{"formula": "V2MnCoAs2", "sg": "R3m", "case": "-4.5% biaxial strain in the (11-20) plane", "xc": "MS2", "computed band gap E_g [eV]": 0.40}
{"formula": "body-centered cubic columbium", "case": "at 6 GPa", "xc": "WC", "N(E) within ~0.2 eV of E_F [states/eV per atom]": 1.432, "Fermi velocity averaged over the Fermi surface [10⁵ m/s]": 5.920}
{"formula": "AuCoFeCu", "sg": "Pmm2", "case": "-1.6% biaxial strain in the (001) plane", "xc": "EAM (force field)", "strain energy E_s [meV atom⁻¹]": 1.499, "mean in-plane stress σ_∥ (positive = tensile) [GPa]": -1.063}
{"formula": "BN", "sg": "P-6m2", "case": "started as WC type", "xc": "LDA", "remark": "doubtful: it includes the strain energy of another functional's geometry", "total-energy difference E − E_P6̄m2 [meV atom⁻¹]": 2491}